DFT results

1. V2PtTe6 (No. 12): HSE06+D3(BJ) density of states within about 0.2 eV of the Fermi level 0.334 states/eV per atom, spin polarisation near the Fermi level 10.93 %, largest spin moment on one atom 2.080 μB
2. AgAu2Nb (No. 160), (11-20) surface plane, t_film = 8.7 Å: PBEsol density of states within about 0.2 eV of the Fermi level 0.642 states/eV per atom
3. Pt8Ir (No. 139), (1 1 0) surface plane, t_film = 5.9 Å: vdW-DF2 density of states within about 0.2 eV of the Fermi level 1.656 states/eV per atom
4. Hf5N4 (No. 166): r2SCAN density of states within about 0.2 eV of the Fermi level 0.455 states/eV per atom